{"formula": "CoPd", "sg": "C2/m", "case": "(001)-oriented surface, slab thickness = 8.7 Å", "xc": "BLYP", "net magnetization [μB per atom]": 1.1}
{"formula": "CoNiCu", "sg": "P3m1", "case": "(11-20)-oriented surface, slab thickness = 4.9 Å", "xc": "PBEsol", "net magnetization [μB per atom]": 0.8}
{"formula": "Fe2Si", "sg": "I4/mmm", "case": "(001)-oriented surface, slab thickness = 13.2 Å", "xc": "r2SCAN", "net magnetization [μB per atom]": 1.3}
{"formula": "VTaTe4", "sg": "P2/m", "case": "two-dimensional structure, 1-layer slab", "xc": "LDA", "net magnetization [μB per atom]": 0.2}
{"formula": "CrNb2CN2", "sg": "Imm2", "case": "(010)-oriented surface, slab thickness = 8.6 Å", "xc": "r2SCAN", "net magnetization [μB per atom]": 0.5}
{"formula": "IrMn", "sg": "P4/mmm", "xc": "PBEsol", "remark": "doubtful", "net magnetization [μB per atom]": 0.5}
{"formula": "WVO4", "sg": "Cmmm", "case": "(100)-oriented surface, slab thickness = 6.6 Å", "xc": "PBEsol", "remark": "not the ground state", "net magnetization [μB per atom]": 0.2}
{"formula": "CoAuCuIn", "sg": "F-43m", "case": "(110)-oriented surface, slab thickness = 6.4 Å", "xc": "PW91", "remark": "doubtful", "net magnetization [μB per atom]": 0.3}
{"formula": "bcc Fe", "sg": "Im-3m", "case": "(111) surface, 5.6 Å film", "xc": "PBEsol", "net magnetization [μB per atom]": 2.4}
{"formula": "O3-KCrS2", "case": "(11-20)-oriented surface, slab thickness = 5.4 Å", "xc": "PBE", "net magnetization [μB per atom]": 0.6}
{"formula": "CrGeTe2", "sg": "P-3m1", "case": "(10-10)-oriented surface, slab thickness = 14.4 Å", "xc": "PBE", "net magnetization [μB per atom]": 1.0}
{"formula": "MnZrO3", "sg": "R3c", "xc": "PBE", "remark": "not the ground state", "net magnetization [μB per atom]": 1.0}
{"formula": "FeCo2", "sg": "P-3m1", "case": "(0001) surface, 12.3 Å film", "xc": "PBE", "net magnetization [μB per atom]": 2.0}
{"formula": "NiFe", "case": "thin film exposing the (110) face, thickness ≈ 10 Å, Mn substituted for the outermost Fe", "xc": "PBE", "net magnetization [μB per atom]": 1.8}
{"formula": "FeCoPd2", "sg": "Pmmm", "case": "(110)-oriented surface, slab thickness = 8.8 Å", "xc": "r2SCAN", "net magnetization [μB per atom]": 1.5}
{"formula": "FeCoB", "sg": "Fmmm", "xc": "PBEsol", "net magnetization [μB per atom]": 0.9}